formula & system & method & remark & ²⁹Si HFC A$_{xx}$ (principal value of smallest magnitude) [MHz] & intermediate-magnitude principal value of the ²⁹Si hyperfine tensor [MHz] & silicon-29 hyperfine interaction along the principal axis of strongest coupling [MHz] \\
\hline
diamond cubic Si & substitutional Tl ($\mathrm{Tl_{Si}}$), charge 0, spin 1/2, about C3v symmetry, nucleus: Si with 4 Si at 2.35 to 2.36 Å, 6.14 Å from the atom with the most spin, mean of 3 alike & HSE & probably depends on the cell's size; the isotropic part lacks core polarization & -0.09 & -0.36 & -11.3 \\